DFT results

| crystal | space group | case | measured | functional | remark | result |
|---|---|---|---|---|---|---|
| NaYO2 | I41/amd | - | - | r2SCAN | - | lattice thermal conductivity (κ_xx + κ_yy + κ_zz)/3 at 300 K 8.618 W/(m·K); κ_lat ⊥ c at 300 K 9.224 W/(m·K); lattice thermal conductivity in the c direction at 300 K 7.407 W/(m·K); κ_l,avg (300 K, no isotope scattering) 8.620 W/(m·K) |
| Mg2Cd2BeTe5 | R3m | - | - | r2SCAN | doubtful | lattice thermal conductivity (κ_xx + κ_yy + κ_zz)/3 at 300 K 3.279 W/(m·K); lattice thermal conductivity in the c direction at 300 K 2.656 W/(m·K); κ_l,avg (300 K, no isotope scattering) 3.339 W/(m·K) |
| NaMgP | P4/nmm | - | - | r2SCAN | - | lattice thermal conductivity (κ_xx + κ_yy + κ_zz)/3 at 300 K 2.618 W/(m·K); κ_lat ⊥ c at 300 K 2.989 W/(m·K); lattice thermal conductivity in the c direction at 300 K 1.875 W/(m·K); κ_l,avg (300 K, no isotope scattering) 2.650 W/(m·K) |
| Ga7As6P | I-4m2 | - | - | PBEsol | doubtful | lattice thermal conductivity (κ_xx + κ_yy + κ_zz)/3 at 300 K 27.00 W/(m·K); κ_lat ⊥ c at 300 K 30.83 W/(m·K); κ_l,avg (300 K, no isotope scattering) 27.44 W/(m·K) |
| BeTe | F-43m | +0.5% strain applied along the [001] axis | - | r2SCAN | - | lattice thermal conductivity (κ_xx + κ_yy + κ_zz)/3 at 300 K 77.62 W/(m·K); κ_lat ⊥ c at 300 K 77.96 W/(m·K); lattice thermal conductivity in the c direction at 300 K 76.94 W/(m·K); κ_l,avg (300 K, no isotope scattering) 154.5 W/(m·K) |
| ordered GaAs0.625Sb0.375 | R3m | - | - | PET-OMAD-S (machine-learned potential) | - | lattice thermal conductivity (κ_xx + κ_yy + κ_zz)/3 at 300 K 13.85 W/(m·K); κ_lat ⊥ c at 300 K 15.65 W/(m·K); lattice thermal conductivity in the c direction at 300 K 10.25 W/(m·K); κ_l,avg (300 K, no isotope scattering) 14.05 W/(m·K) |
| BeZn3S4 | P-43m | - | - | PET-OMat-S+D3(BJ) (machine-learned potential) | - | lattice thermal conductivity (κ_xx + κ_yy + κ_zz)/3 at 300 K 18.97 W/(m·K); κ_l,avg (300 K, no isotope scattering) 20.59 W/(m·K) |
| BeZnTe2 | P-4m2 | +0.8% strain applied along the [110] axis | - | PET-OMat-S (machine-learned potential) | - | lattice thermal conductivity (κ_xx + κ_yy + κ_zz)/3 at 300 K 17.05 W/(m·K); κ_lat ⊥ c at 300 K 18.15 W/(m·K); lattice thermal conductivity in the c direction at 300 K 14.84 W/(m·K); κ_l,avg (300 K, no isotope scattering) 18.47 W/(m·K) |
| B4AsP3 | P-43m | - | - | PET-OMat-S (machine-learned potential) | - | lattice thermal conductivity (κ_xx + κ_yy + κ_zz)/3 at 300 K 284.4 W/(m·K); κ_l,avg (300 K, no isotope scattering) 299.6 W/(m·K) |
| ordered Mg0.5Zn0.5O | R3m | -3% strain applied along the [11-20] axis | - | r2SCAN | - | lattice thermal conductivity (κ_xx + κ_yy + κ_zz)/3 at 300 K 43.71 W/(m·K); κ_lat ⊥ c at 300 K 49.47 W/(m·K); lattice thermal conductivity in the c direction at 300 K 32.20 W/(m·K); κ_l,avg (300 K, no isotope scattering) 47.71 W/(m·K) |
| YInCu2O4 | R-3m | 1 + 1 superlattice | - | PET-OMat-S (machine-learned potential) | - | lattice thermal conductivity (κ_xx + κ_yy + κ_zz)/3 at 300 K 11.81 W/(m·K); κ_lat ⊥ c at 300 K 10.87 W/(m·K); lattice thermal conductivity in the c direction at 300 K 13.69 W/(m·K); κ_l,avg (300 K, no isotope scattering) 11.93 W/(m·K) |
| ordered Cd0.5Zn0.5S | P-4m2 | - | - | PET-MAD-S 1.6 (machine-learned potential) | - | lattice thermal conductivity (κ_xx + κ_yy + κ_zz)/3 at 300 K 13.71 W/(m·K); κ_lat ⊥ c at 300 K 14.34 W/(m·K); lattice thermal conductivity in the c direction at 300 K 12.43 W/(m·K); κ_l,avg (300 K, no isotope scattering) 14.64 W/(m·K) |
| ordered Ga0.75Al0.25N | P-43m | - | - | PET-OMat-S (machine-learned potential) | - | lattice thermal conductivity (κ_xx + κ_yy + κ_zz)/3 at 300 K 108.5 W/(m·K); κ_l,avg (300 K, no isotope scattering) 119.2 W/(m·K) |
| MgZn2O3 | P3m1 | at 15 GPa | - | PET-OMAD-S+D3(BJ) (machine-learned potential) | - | lattice thermal conductivity (κ_xx + κ_yy + κ_zz)/3 at 300 K 16.30 W/(m·K); κ_lat ⊥ c at 300 K 18.68 W/(m·K); lattice thermal conductivity in the c direction at 300 K 11.53 W/(m·K); κ_l,avg (300 K, no isotope scattering) 16.90 W/(m·K) |
| NaMg2AlTe4 | I-42m | - | - | r2SCAN | - | lattice thermal conductivity (κ_xx + κ_yy + κ_zz)/3 at 300 K 3.154 W/(m·K); κ_lat ⊥ c at 300 K 3.149 W/(m·K); lattice thermal conductivity in the c direction at 300 K 3.164 W/(m·K); κ_l,avg (300 K, no isotope scattering) 3.223 W/(m·K) |
| rocksalt CaSe | - | - | - | PBEsol | - | lattice thermal conductivity (κ_xx + κ_yy + κ_zz)/3 at 300 K 15.18 W/(m·K); κ_l,avg (300 K, no isotope scattering) 16.54 W/(m·K) |
| wurtzite CdSe | P63mc | +1.5% uniaxial strain along [11-20] | unstrained CdSe (P63mc): thermal conductivity = 9 W/(m K) (300 K, approximate); unstrained CdSe (hexagonal, P63mc): thermal conductivity = 6.9 W/(m K) (single crystal, along c); unstrained CdSe (hexagonal, point group 6mm, P63mc): thermal conductivity = 6.2 W/(m K) (single crystal, in the basal plane, 293 K) | PBEsol | doubtful | lattice thermal conductivity (κ_xx + κ_yy + κ_zz)/3 at 300 K 7.542 W/(m·K); κ_lat ⊥ c at 300 K 7.407 W/(m·K); lattice thermal conductivity in the c direction at 300 K 7.810 W/(m·K); κ_l,avg (300 K, no isotope scattering) 7.736 W/(m·K) |
| Ba3AlN3 | P63/m | - | - | PET-OMat-S+D3(BJ) (machine-learned potential) | - | lattice thermal conductivity (κ_xx + κ_yy + κ_zz)/3 at 300 K 2.682 W/(m·K); κ_lat ⊥ c at 300 K 2.101 W/(m·K); lattice thermal conductivity in the c direction at 300 K 3.842 W/(m·K); κ_l,avg (300 K, no isotope scattering) 2.687 W/(m·K) |
| ordered Ga0.125Al0.875N | Cmmm | (001)-plane biaxial strain: -1% | - | PET-OMat-S (machine-learned potential) | - | lattice thermal conductivity (κ_xx + κ_yy + κ_zz)/3 at 300 K 29.37 W/(m·K); κ_l,avg (300 K, no isotope scattering) 29.50 W/(m·K) |
| Mg2SSe | I-42d | - | - | PET-OMat-S (machine-learned potential) | - | lattice thermal conductivity (κ_xx + κ_yy + κ_zz)/3 at 300 K 11.26 W/(m·K); κ_lat ⊥ c at 300 K 11.37 W/(m·K); lattice thermal conductivity in the c direction at 300 K 11.04 W/(m·K); κ_l,avg (300 K, no isotope scattering) 11.73 W/(m·K) |
| ordered Cd0.5Hg0.5S | Pmc21 | - | - | PET-OMAD-S (machine-learned potential) | - | lattice thermal conductivity (κ_xx + κ_yy + κ_zz)/3 at 300 K 1.588 W/(m·K); κ_l,avg (300 K, no isotope scattering) 1.602 W/(m·K) |
| ordered Ba0.25Sr0.75Cl2 | Pm-3m | - | - | PET-MAD-S 1.6 (machine-learned potential) | - | lattice thermal conductivity (κ_xx + κ_yy + κ_zz)/3 at 300 K 1.766 W/(m·K); κ_l,avg (300 K, no isotope scattering) 1.774 W/(m·K) |
| Tl2SbBi | I-42d | - | - | r2SCAN | doubtful; metallic, and in good metals electrons carry most of the heat; the lattice part leaves out scattering by electrons, so may be too high | lattice thermal conductivity (κ_xx + κ_yy + κ_zz)/3 at 300 K 0.651 W/(m·K); κ_lat ⊥ c at 300 K 0.685 W/(m·K); lattice thermal conductivity in the c direction at 300 K 0.583 W/(m·K); κ_l,avg (300 K, no isotope scattering) 0.651 W/(m·K) |
| Mg2CdZn2O5 | R-3m | -0.75% strain applied along the [1-100] axis | - | PBEsol | doubtful: the result may have an error that comes from the set-up or the analysis | lattice thermal conductivity (κ_xx + κ_yy + κ_zz)/3 at 300 K 6.038 W/(m·K); κ_lat ⊥ c at 300 K 6.830 W/(m·K); lattice thermal conductivity in the c direction at 300 K 4.453 W/(m·K); κ_l,avg (300 K, no isotope scattering) 6.134 W/(m·K) |